{"formula": "diffusion of the interstitial F along the (101)[010] symmetric tilt grain boundary in θ-CuAl2", "xc": "RPBE", "remark": "not checked against measurements; a lower structure of the clean boundary exists", "segregation energy referenced to the identical defect in bulk CuAl2 (negative values favor segregation) [eV]": -0.51}